First-principles data

Task: estimate the DFT-HSE06 result for LaAlS₃ (R3̄c) (uniaxially strained by -3% along [11̄00]) (remark: doubtful: the cells may differ in a second way, such as a distortion that only some of them made, so their differences needn't come from the stated change).
Answer: theoretical minimum direct energy gap 2.199 eV